Calculated properties

PBEsol run on O3-NaCoO₂ in R3̄m, rhombohedral, biaxial ε∥ = -1%, (0001) plane (remark: doubtful) finished: theoretical minimum vertical band gap = 1.045 eV
HSE12 run on CuGeP₂ in I4̄2d, tetragonal, biaxial ε∥ = +2%, (001) plane (remark: without LO-TO splitting) finished: maximum zone-center phonon frequency (no LO-TO splitting) = 370 cm^-1
r²SCAN run on ordered Ta₀.₅Nb₀.₅W in Fm3̄m, cubic finished: atomic volume = 16.8 Å³/atom
PBEsol run on Mg2CdZnO4 in R3m finished: static dielectric constant = 16.6
PET-MAD-S 1.6 (machine-learned potential) run on Ti₂Ru₂C₃N in Cmmm, orthorhombic finished: formation energy per atom = -0.29 eV/atom
r²SCAN run on ordered Zn₀.₂₅Hg₀.₇₅S in Amm2, orthorhombic finished: theoretical bandgap = 0.39 eV
PBEsol run on Zr₄PdAg in P4/mmm, tetragonal finished: lowest optical-branch frequency at the BZ center (negative for an imaginary mode) = 79.82 cm^-1
PBEsol run on La6Pb3O2 in I4/mmm finished: theoretical bandgap = 0.00 eV
PET-OMAD-S (machine-learned potential) run on Lu2RuP in Amm2 (remark: doubtful: it relaxed to a cell whose proportions differ from the given one's by over 8%) finished: formation energy per atom = -0.93 eV/atom
r²SCAN run on BaSrCa₄P₄ in C2/m, monoclinic finished: formation energy per atom = -1.35 eV/atom
r²SCAN run on Lu₂Sc₂InN₅ in R3m, rhombohedral finished: formation energy per atom = -1.67 eV/atom
PBEsol run on CuAuO2 in R-3m finished: density ρ = 8.668 g/cm³, mean nearest-neighbor separation = 1.886 Å, cell parameter a = 3.479 Å, c = 16.04 Å, average distance from the Au site to its 6 nearest neighbors = 2.197 Å
r²SCAN+D3(BJ) run on W3MoSO7 in Pm finished: hole effective mass mh* harmonically averaged over directions = 0.589 mₑ, highest Gamma-point phonon wavenumber of the calculated cell = 729.8 cm^-1, energy relative to the composition-weighted average of W₃MoS₈ and W₃MoO₈ in their Pmm2 forms = 36.45 meV per atom
OFR2 run on Hf₂Zn in I4/mmm, tetragonal finished: atomic volume = 19.0 Å³/atom
HSE06 run on Mo₆CoCu in Pm3̄, cubic (remark: doubtful: it includes the strain energy of another functional's geometry) finished: formation energy per atom = 0.21 eV/atom
HSE06 run on Al7PSb6 in I-4m2 (remark: doubtful: it includes the strain energy of another functional's geometry) finished: formation energy per atom = -0.32 eV/atom